Crystal, Symmetry, Case, Theory, Remark, Result
MoN, #156, "Re_Mo defect, substitution level 1/18", r²SCAN, -, lattice constant a 2.858 Å; lattice constant c 2.850 Å; mean distance from the doped site to its 6 nearest neighbours 2.207 Å; change in volume per atom 0.079 %
Gd3InO6, Cmc21, "Hg substituting for In, 1 in 4", GGA-PBEsol, -, lattice constant a 8.956 Å; lattice constant b 11.21 Å; lattice constant c 5.601 Å; mean distance from the doped site to its 4 nearest neighbours 2.241 Å; change in volume per atom -0.364 %
D0c Pt₃Al, -, -, r²SCAN, -, lattice constant a 5.472 Å; lattice constant c 7.883 Å
In₃P₂Sb, #119, -, r²SCAN, -, lattice constant a 4.328 Å; lattice constant c 18.36 Å; density 5.100 g/cm³; mean distance to the nearest neighbour 2.622 Å; mean distance from Sb to its 4 nearest neighbours 2.778 Å
PdSi₃P₄, #121, "B_Si defect (site 2 of 2), substitution level 1/12", r²SCAN, -, lattice constant a 5.186 Å; lattice constant c 10.56 Å; mean distance from the doped site to its 4 nearest neighbours 2.048 Å; change in volume per atom -2.471 %
In₂Te₃, #1, -, r2SCAN+D3(BJ), -, lattice constant a 4.271 Å; lattice constant b 4.342 Å; lattice constant c 10.41 Å
Ti₂NiZn₅, #139, -, GGA-PBEsol, -, lattice constant a 3.826 Å; lattice constant c 14.88 Å; density 7.339 g/cm³; mean distance to the nearest neighbour 2.605 Å; shortest distance between two atoms 2.575 Å
Nb₂CrFe₃, #194, "Sc_Nb defect, substitution level 1/12", r²SCAN, doubtful, lattice constant a 4.896 Å; lattice constant c 7.999 Å; mean distance from the doped site to its 16 nearest neighbours 2.915 Å; change in volume per atom 0.513 %
rock-salt ZrC, #225, "Li_Zr defect, substitution level 1/16", r²SCAN, -, lattice constant a 4.708 Å; mean distance from the doped site to its 6 nearest neighbours 2.437 Å; change in volume per atom -0.226 %
Hf₄AuGeC₂, #38, -, r²SCAN, -, lattice constant a 13.72 Å; lattice constant b 3.294 Å; lattice constant c 5.703 Å; density 12.98 g/cm³; mean distance to the nearest neighbour 2.429 Å; mean distance from Ge to its 6 nearest neighbours 2.845 Å
ScInN₂, #26, -, HSE, -, lattice constant a 3.541 Å; lattice constant b 6.097 Å; lattice constant c 5.500 Å; density 5.253 g/cm³; mean distance to the nearest neighbour 2.111 Å; shortest distance between two atoms 2.095 Å
wurtzite CdS, -, "I_S defect, substitution level 1/24", r²SCAN, -, lattice constant a 4.193 Å; lattice constant c 6.836 Å; mean distance from the doped site to its 4 nearest neighbours 3.000 Å; change in volume per atom 2.446 %